{"formula": "Cs2KMoBr4Cl2", "sg": "I4/mmm", "xc": "HSE06", "net magnetization [μB per atom]": 0.3}
{"formula": "Bi2As2Se4TeS", "sg": "P2/m", "xc": "rev-vdW-DF2", "volume per atom [A^3/atom]": 27}
{"formula": "HfZrPd4In2", "sg": "P-6m2", "case": "(11-20) slab, 6.7 Å film", "xc": "HSE06", "DOS near EF (about ±0.2 eV) [states/eV per atom]": 0.592}
{"formula": "BeZnSiGeAs4", "sg": "I-4", "xc": "PET-MAD-S 1.6 (machine-learned potential)", "volume per atom [A^3/atom]": 21}
{"formula": "n = 2 Ruddlesden–Popper Sr3Ti2O7", "case": "substitutional Co impurity at the Ti site, 1 in 4", "xc": "PBEsol", "energy of substitution [eV]": 7.2}
{"formula": "Ta4CrFe3", "sg": "P4/mmm", "case": "neutral C interstitial, 32-atom cell, from the pure elements", "xc": "r²SCAN", "formation enthalpy [eV]": -0.7}
{"formula": "AgSbSe3", "sg": "C2/m", "case": "(100) slab, 13.6 Å film", "xc": "r²SCAN", "average nearest-neighbour interatomic distance [Å]": 2.632, "geometric slab thickness excluding atomic radii [Å]": 11.98, "closest atom–atom distance [Å]": 2.295}
{"formula": "MoNi5", "sg": "Cmmm", "xc": "r²SCAN", "DOS near EF (about ±0.4 eV) [states/eV per atom]": 1.028}